Relaxed structures from a DFT study of the reaction CoH(PF3)4* → CoH(PF3)3* + PF3* on Si-terminated CoSi2(111) precovered with 4.0 CH3 per nm²

They can include metastable forms and reference structures, such as a clean host or a free molecule. Learned potentials proposed many of the starting structures, and made any amorphous part.

A slab (C6Co48H18Si96), relaxed in rev-vdW-DF2 with the first 72 atoms held:
168
Lattice="13.1029 0 0 -6.5515 11.3475 0 0 0 32.5" pbc="T T F"
Si 4.368 0 6
Si 10.919 0 6
Si 1.092 1.891 6
Si 7.643 1.891 6
Si -2.184 3.783 6
Si 4.368 3.783 6
Si 1.092 5.674 6
Si 7.643 5.674 6
Si -2.184 7.565 6
Si 4.368 7.565 6
Si -5.46 9.456 6
Si 1.092 9.456 6
Co 2.184 0 6.772
Co 8.735 0 6.772
Co -1.092 1.891 6.772
Co 5.46 1.891 6.772
Co 2.184 3.783 6.772
Co 8.735 3.783 6.772
Co -1.092 5.674 6.772
Co 5.459 5.674 6.772
Co -4.368 7.565 6.772
Co 2.184 7.565 6.772
Co -1.092 9.456 6.772
Co 5.459 9.456 6.772
Si 0 0 7.544
Si 6.551 0 7.544
Si 3.276 1.891 7.544
Si 9.827 1.891 7.544
Si 0 3.783 7.544
Si 6.551 3.783 7.544
Si -3.276 5.674 7.544
Si 3.276 5.674 7.544
Si 0 7.565 7.544
Si 6.551 7.565 7.544
Si -3.276 9.456 7.544
Si 3.276 9.456 7.544
Si 2.184 0 9.088
Si 8.735 0 9.088
Si -1.092 1.891 9.088
Si 5.46 1.891 9.088
Si 2.184 3.783 9.088
Si 8.735 3.783 9.088
Si -1.092 5.674 9.088
Si 5.459 5.674 9.088
Si -4.368 7.565 9.088
Si 2.184 7.565 9.088
Si -1.092 9.456 9.088
Si 5.459 9.456 9.088
Co 0 0 9.861
Co 6.551 0 9.861
Co 3.276 1.891 9.861
Co 9.827 1.891 9.861
Co 0 3.783 9.861
Co 6.551 3.783 9.861
Co -3.276 5.674 9.861
Co 3.276 5.674 9.861
Co 0 7.565 9.861
Co 6.551 7.565 9.861
Co -3.276 9.456 9.861
Co 3.276 9.456 9.861
Si 4.368 0 10.633
Si 10.919 0 10.633
Si 1.092 1.891 10.633
Si 7.643 1.891 10.633
Si -2.184 3.783 10.633
Si 4.368 3.783 10.633
Si 1.092 5.674 10.633
Si 7.643 5.674 10.633
Si -2.184 7.565 10.633
Si 4.368 7.565 10.633
Si -5.46 9.456 10.633
Si 1.092 9.456 10.633
Si 13.095 0.011 12.18
Si 3.285 1.878 12.17
Si 9.841 1.895 12.175
Si 0.008 3.784 12.16
Si 6.56 3.778 12.162
Si -3.269 5.691 12.167
Si 3.294 5.668 12.182
Si -0.016 7.586 12.173
Si 6.553 7.55 12.177
Si -3.276 9.447 12.162
Si 3.257 9.46 12.182
Si -0.011 11.337 12.182
Co 10.912 0.001 12.945
Co 7.659 1.877 12.917
Co 1.103 5.692 12.927
Co 4.375 7.567 12.93
Co 7.627 9.45 12.922
Co 1.094 1.902 12.973
Co -2.171 3.786 12.954
Co 4.383 3.773 12.974
Co 7.648 5.662 12.968
Co -2.184 7.59 13.029
Co 1.063 9.465 12.976
Co -2.185 11.315 12.992
Si 5.477 1.874 13.629
Si 2.188 3.793 13.643
Si 8.742 3.772 13.63
Si -1.077 5.675 13.597
Si -4.379 11.331 13.618
Si 12.008 1.891 13.693
Si 5.464 5.679 13.693
Si 2.189 7.577 13.669
Si 8.72 7.571 13.651
Si 5.453 9.459 13.695
Si 2.181 11.345 13.711
Si -1.095 9.464 13.821
Si 7.659 1.897 15.222
Si 1.124 5.669 15.243
Si 4.376 7.581 15.235
Si 7.618 9.474 15.232
Si 10.908 0.003 15.25
Si 1.074 1.95 15.322
Si -2.152 3.812 15.3
Si 4.399 3.795 15.325
Si 7.649 5.66 15.316
Si 1.078 9.454 15.285
Si -2.193 11.325 15.343
Si -2.194 7.632 15.376
Co -1.062 5.726 15.825
Co 2.146 0.029 15.857
Co 5.474 1.889 15.873
Co 2.208 3.813 15.899
Co 8.756 3.764 15.88
Co 8.705 7.587 15.9
Co 11.992 1.898 15.981
Co 5.468 5.699 15.982
Co 2.203 7.575 15.956
Co 5.444 9.469 16.013
Co 2.186 11.336 16.027
Co -1.093 9.503 16.209
Si 13.094 0.011 16.604
Si 6.585 0.107 16.621
Si 9.816 1.893 16.617
Si 3.285 5.706 16.611
Si 0.055 7.534 16.646
Si 6.544 7.59 16.619
Si 3.286 1.899 16.677
Si 0.002 3.833 16.691
Si 6.569 3.77 16.709
Si -3.261 5.688 16.659
Si -3.382 9.504 16.734
Si 3.277 9.453 16.676
H -1.007 9.42 18.105
C -0.408 8.459 18.251
C 3.262 1.889 18.584
C 6.621 3.687 18.61
C 0.049 3.93 18.591
C 9.786 5.649 18.568
C -3.688 9.495 18.62
H 0.509 8.775 18.768
H -4.772 9.582 18.791
H 7.176 2.789 18.925
H 9.875 4.613 18.929
H 0.59 4.837 18.905
H 8.832 6.066 18.923
H -1.044 7.844 18.902
H 4.059 1.232 18.965
H 2.291 1.524 18.95
H 3.428 2.906 18.971
H 0.559 3.047 19.003
H 5.598 3.636 19.008
H -0.975 3.961 18.991
H 7.113 4.581 19.018
H -2.494 6.242 18.992
H -3.336 8.561 19.078
H -3.185 10.345 19.104
